Simulation summary

Compound; Symmetry; System; Method; Remark; Electron affinity (EA) [eV]
Al2Se5; C2/m, #12; 2D sheet, 1-layer slab; HSE06+D3; -; 3.62
AgPS; Pnma, #62; (100)-oriented surface, 17.7-Å-thick slab; MS-B86bl; -; 4.14
Tl2PtCl4Br2; I4/mmm, #139; (101)-oriented surface, 22.8-Å-thick slab; HISS; -; 4.74
MgZnO2; -; thin film exposing the (001) face, slab thickness ca. 12 Å, Miller indices {110} referred to the underlying cubic lattice; PBEsol; -; 4.67
CaZnAsH; R-3m, #166; (11-20)-oriented surface, 10.2-Å-thick slab; mBEEF; -; 2.89
SrCrMn2F8; Cmmm, #65; (010)-oriented surface, 11.1-Å-thick slab; LDA; not the ground state; 3.77
Cs2RbScF6; Fm-3m, #225; (110)-oriented surface, 13.2-Å-thick slab; LDA; -; 1.27
Ag2HfCl6; -; Zn substitutional on Ag (Zn_Ag) in a sheet, 1-in-8 replacement; HISS; -; 3.69
pyrite-type GeN2; Pa-3; (001) surface, 9.4 Å film; rev-vdW-DF2; -; 4.43
cobalt(III) chloride (CoCl3); P-31m, #162; 2D sheet, thickness of 3 layers; r²SCAN+rVV10; -; 5.45
titanium monosulfide (TiS); I4_1md, #109; (100)-oriented surface, 11.2-Å-thick slab; rev-vdW-DF2; -; 4.57
BaGaAlTe4; P4/nbm; (100) surface, 8.4 Å film; LDA; -; 3.93
calcium tungstate (CaWO4); P2/c, #13; (010)-oriented surface, 17.3-Å-thick slab; MGGAC; -; 3.21
Zr3TiSe8; R-3m, #166; 2D sheet, 1-layer slab; HISS; doubtful: this k-mesh is coarse for a metal; 5.18
MgCdZnTe3; Imm2, #44; (010)-oriented surface, 11.2-Å-thick slab; HSE06; -; 3.36
Cs3TaO4; I-42m, #121; (100)-oriented surface, 6.1-Å-thick slab; HSE12s; -; 0.82
CsRbCd2P2; P-3m1, #164; (11-20)-oriented surface, 11.0-Å-thick slab; LDA; -; 3.08
GaAl4AsSb4; Imm2, #44; (010)-oriented surface, 10.7-Å-thick slab; HSE06; -; 4.04
Ga2TeS; P63mc; sheet, 1 layer; HSE06+D3(BJ); doubtful; 3.51
Na2Cu2ZrS4; C2/m, #12; (010)-oriented surface, 3.7-Å-thick slab; HSE12s; -; 2.57
SrSn2Te3; P-3m1, #164; (11-20)-oriented surface, 6.8-Å-thick slab; HSE06; -; 3.66
InSeO3F; P2_1/m, #11; (100)-oriented surface, 8.4-Å-thick slab; LDA; -; 5.37
Sr2RuH6; Fm-3m, #225; (110)-oriented surface, 5.3-Å-thick slab; TPSS; -; 1.51
Ba2GeO2Te2; P21/m; (010) surface, 12.8 Å film; HSE12s; -; 3.40
germanium diarsenide (GeAs2); -; neutral missing Ge atom (v_Ge) (site 2 of 2) in a sheet, 48-site supercell; HISS; -; 5.10
NaYSSe; R3m, #160; (11-20)-oriented surface, 6.0-Å-thick slab; r²SCAN+D3(BJ)-ATM; -; 2.81
MgMnF4; C2/c; (010) surface, 10.8 Å film; PBEsol; -; 3.14
Bi2SSe2; Pnma, #62; (001)-oriented surface, 11.2-Å-thick slab; HSEsol; -; 4.19
Ba2OHI; C2/m, #12; (100)-oriented surface, 12.2-Å-thick slab; LDA; -; 1.80
BeCu2Br4; I-42m, #121; (100)-oriented surface, 8.4-Å-thick slab; r2SCAN; -; 2.99
In2Ga6Se7S; -; Te substitutional on Se (Te_Se) (site 1 of 7) in a sheet, 1-in-14 replacement; HISS+SOC; -; 3.65
Cu2ZnCl4; I-42m, #121; (101)-oriented surface, 14.2-Å-thick slab; PBEsol; -; 4.04